Calculated properties

[PET-OMat-S (machine-learned potential)] Sc4TiSe3 (space group Cmmm) (remark: not the ground state): Hill-averaged shear modulus G_H = 25.05 GPa, isotropic Young's modulus in the Voigt–Reuss–Hill (VRH) scheme = 67.29 GPa, VRH Poisson's ratio = 0.343, longitudinal wave velocity of the polycrystalline aggregate = 4.823 km/s, transverse elastic wave velocity in the polycrystal = 2.356 km/s, Debye temperature from elastic constants = 283.9 K
[MACE-MPA-0 (machine-learned potential)] MnNiP (space group P4/nmm, #129): Hill-averaged shear modulus G_H = 70.13 GPa, isotropic Young's modulus in the Voigt–Reuss–Hill (VRH) scheme = 179.1 GPa, C11 = 185.6 GPa, C12 = 94.58 GPa, C13 = 92.07 GPa, C33 = 303.2 GPa
[SevenNet-0 (machine-learned potential)] YAg5 (space group C2/m): Hill-averaged shear modulus G_H = 17.54 GPa, isotropic Young's modulus in the Voigt–Reuss–Hill (VRH) scheme = 48.70 GPa, VRH Poisson's ratio = 0.388, longitudinal wave velocity of the polycrystalline aggregate = 3.325 km/s, transverse elastic wave velocity in the polycrystal = 1.421 km/s, Debye temperature from elastic constants = 176.1 K
[MACE-MPA-0 (machine-learned potential)] Al2Mg3O6 (space group R3m, #160): Hill-averaged shear modulus G_H = 45.86 GPa, isotropic Young's modulus in the Voigt–Reuss–Hill (VRH) scheme = 125.2 GPa, C11 = 221.8 GPa, C12 = 153.4 GPa, C13 = 95.96 GPa, C33 = 257.5 GPa
[PET-OMAD-S (machine-learned potential)] CaGeSe4SnSr (space group P1, #1): Hill-averaged shear modulus G_H = 23.76 GPa, isotropic Young's modulus in the Voigt–Reuss–Hill (VRH) scheme = 59.00 GPa, maximum phonon frequency at Γ (simulation cell) = 208.2 1/cm, ΔE relative to the P2/m configuration = -15.04 meV per atom, VRH Poisson's ratio = 0.242, longitudinal wave velocity of the polycrystalline aggregate = 3.763 km/s
[PET-OMat-S (machine-learned potential)] Ni4Pt4Ta (space group I4/mmm, #139): Hill-averaged shear modulus G_H = 84.97 GPa, isotropic Young's modulus in the Voigt–Reuss–Hill (VRH) scheme = 226.5 GPa, C11 = 344.7 GPa, C12 = 129.1 GPa, C13 = 191.7 GPa, C33 = 320.0 GPa
[optB88-vdW] InAlSbAs (space group P3m1): Hill-averaged shear modulus G_H = 25.23 GPa, isotropic Young's modulus in the Voigt–Reuss–Hill (VRH) scheme = 64.36 GPa, C11 = 85.03 GPa, C12 = 34.18 GPa, C13 = 22.46 GPa, C33 = 102.4 GPa
[PBEsol] RbNbO3 (rubidium niobate) (space group R3m, #160) (remark: doubtful: the cell is unstable against strain in DFT): Hill-averaged shear modulus G_H = 32.35 GPa, isotropic Young's modulus in the Voigt–Reuss–Hill (VRH) scheme = 88.08 GPa, C11 = 210.9 GPa, C12 = 72.36 GPa, C13 = 43.58 GPa, C33 = 213.5 GPa
[SevenNet-0 (machine-learned potential)] MnFe5Pt6 (space group Cmmm), on the lattice of MnFe5Ni6: Hill-averaged shear modulus G_H = 94.21 GPa, isotropic Young's modulus in the Voigt–Reuss–Hill (VRH) scheme = 271.1 GPa, VRH Poisson's ratio = 0.439, longitudinal wave velocity of the polycrystalline aggregate = 6.829 km/s, transverse elastic wave velocity in the polycrystal = 2.259 km/s, Debye temperature from elastic constants = 341.3 K
[SevenNet-0 (machine-learned potential)] Co4CuSc3 (space group R-3m, #166): Hill-averaged shear modulus G_H = 43.06 GPa, isotropic Young's modulus in the Voigt–Reuss–Hill (VRH) scheme = 119.1 GPa, C11 = 237.4 GPa, C12 = 150.9 GPa, C13 = 133.8 GPa, C33 = 217.6 GPa
[SevenNet-0 (machine-learned potential)] ZnLi7 (space group Fm-3m): Hill-averaged shear modulus G_H = 7.96 GPa, isotropic Young's modulus in the Voigt–Reuss–Hill (VRH) scheme = 21.19 GPa, C11 = 24.62 GPa, C12 = 19.17 GPa, C44 = 15.70 GPa, VRH Poisson's ratio = 0.332
[PET-OMAD-S (machine-learned potential)] Al3Ga4N7 (space group R3m, #160): Hill-averaged shear modulus G_H = 163.7 GPa, isotropic Young's modulus in the Voigt–Reuss–Hill (VRH) scheme = 401.6 GPa, C11 = 513.3 GPa, C12 = 125.8 GPa, C13 = 90.29 GPa, C33 = 566.1 GPa
[N12] AuCa2P (space group R3m, #160): Hill-averaged shear modulus G_H = 18.85 GPa, isotropic Young's modulus in the Voigt–Reuss–Hill (VRH) scheme = 48.81 GPa, C11 = 70.23 GPa, C12 = 29.56 GPa, C13 = 24.92 GPa
[MACE-MPA-0 (machine-learned potential)] Ti2CoPd (space group P4/mmm): Hill-averaged shear modulus G_H = 37.27 GPa, isotropic Young's modulus in the Voigt–Reuss–Hill (VRH) scheme = 102.2 GPa, C11 = 178.5 GPa, C12 = 84.33 GPa, C13 = 119.6 GPa, C33 = 217.4 GPa
[r2SCAN] Al2S3 (space group I41md), on the lattice of Al2Se3: Hill-averaged shear modulus G_H = 20.57 GPa, isotropic Young's modulus in the Voigt–Reuss–Hill (VRH) scheme = 46.99 GPa, C11 = 66.27 GPa, C12 = 0.57 GPa, C13 = 4.79 GPa
[MACE-MPA-0 (machine-learned potential)] Al2BaO6Zr (space group P2_1/c, #14): Hill-averaged shear modulus G_H = 62.00 GPa, isotropic Young's modulus in the Voigt–Reuss–Hill (VRH) scheme = 157.5 GPa, VRH Poisson's ratio = 0.270, longitudinal wave velocity of the polycrystalline aggregate = 6.681 km/s, transverse elastic wave velocity in the polycrystal = 3.750 km/s, Debye temperature from elastic constants = 512.4 K
[PET-MAD-S 1.6 (machine-learned potential)] Cu4PbS4Se2Ti (space group Cm, #8): Hill-averaged shear modulus G_H = 18.31 GPa, isotropic Young's modulus in the Voigt–Reuss–Hill (VRH) scheme = 50.36 GPa, VRH Poisson's ratio = 0.375, longitudinal wave velocity of the polycrystalline aggregate = 4.152 km/s, transverse elastic wave velocity in the polycrystal = 1.856 km/s, Debye temperature from elastic constants = 227.0 K
[PBEsol] AlAs2B (space group R3m, #160): Hill-averaged shear modulus G_H = 56.16 GPa, isotropic Young's modulus in the Voigt–Reuss–Hill (VRH) scheme = 139.8 GPa, C11 = 167.7 GPa, C12 = 43.50 GPa, C13 = 45.51 GPa
[SevenNet-0 (machine-learned potential)] AlCd2GaHf2Ti2 (space group Pmm2, #25): Hill-averaged shear modulus G_H = 28.87 GPa, isotropic Young's modulus in the Voigt–Reuss–Hill (VRH) scheme = 79.02 GPa, VRH Poisson's ratio = 0.369, longitudinal wave velocity of the polycrystalline aggregate = 4.001 km/s, transverse elastic wave velocity in the polycrystal = 1.825 km/s, Debye temperature from elastic constants = 231.4 K
[PBEsol] In4P2AsSb (space group P3m1): Hill-averaged shear modulus G_H = 24.25 GPa, isotropic Young's modulus in the Voigt–Reuss–Hill (VRH) scheme = 63.49 GPa, C11 = 88.68 GPa, C12 = 43.41 GPa, C13 = 31.48 GPa, C33 = 109.0 GPa
[PET-OMat-S (machine-learned potential)] Lu3S4 (space group C2/m): Hill-averaged shear modulus G_H = 39.65 GPa, isotropic Young's modulus in the Voigt–Reuss–Hill (VRH) scheme = 97.36 GPa, VRH Poisson's ratio = 0.228, longitudinal wave velocity of the polycrystalline aggregate = 4.053 km/s, transverse elastic wave velocity in the polycrystal = 2.406 km/s, Debye temperature from elastic constants = 280.5 K
[r2SCAN] Cd3Mg2S4Se (space group I-4m2, #119): Hill-averaged shear modulus G_H = 17.99 GPa, isotropic Young's modulus in the Voigt–Reuss–Hill (VRH) scheme = 48.95 GPa, C11 = 89.32 GPa, C12 = 35.11 GPa, C13 = 52.02 GPa
[PET-MAD-S 1.6 (machine-learned potential)] Ca2N2Sr (space group P-3m1, #164): Hill-averaged shear modulus G_H = 30.96 GPa, isotropic Young's modulus in the Voigt–Reuss–Hill (VRH) scheme = 80.55 GPa, C11 = 125.0 GPa, C12 = 52.50 GPa, C13 = 53.62 GPa, C33 = 68.24 GPa
[MACE-MPA-0 (machine-learned potential)] As4BaFe2O14 (space group C2/c, #15) (remark: not the ground state): Hill-averaged shear modulus G_H = 28.65 GPa, isotropic Young's modulus in the Voigt–Reuss–Hill (VRH) scheme = 68.86 GPa, VRH Poisson's ratio = 0.202, longitudinal wave velocity of the polycrystalline aggregate = 4.296 km/s, transverse elastic wave velocity in the polycrystal = 2.626 km/s, Debye temperature from elastic constants = 352.4 K